Computed values

Calculations on a-HfO1.22N0.52 on top of Si3Ge with dielectric-dependent PBE0 (remark: a learned potential made the glass; this method failed its lab check) yield a theoretical band gap of the dielectric of 4.308 eV.

With r2SCAN, we obtain for W alloyed with Ru (T = 700 K) a ΔG_seg (bulk → GB) of -1.352 eV, a grain boundary segregation energy for the lowest-energy site of -1.842 eV and a volume misfit of the solute atom of -1.932 Å³.

With r²SCAN+rVV10, we obtain for SnO2(110) [P42/mnm]/Mg2Ge(110) [Fm-3m] a separation work of 1.55 J m-2, a minimum atom–atom distance between film and substrate of 1.98 angstrom and an interface dipole of 1.53 eV.

With r2SCAN, we obtain for substitutional B on the Al, Ga or In site at the In0.5Al0.5As/In0.5Ga0.5As(001) heterointerface (1.44×10¹⁴ per cm²) a ΔE vs. main interface site (Al site, In0.5Al0.5As atomic layer 1) of 0.05 eV, a site energy when replacing indium in the interior of In0.5Al0.5As, with the main interface site taken as zero of 0.19 eV and a site energy when replacing aluminum in the interior of In0.5Al0.5As, with the main interface site taken as zero of 0.09 eV.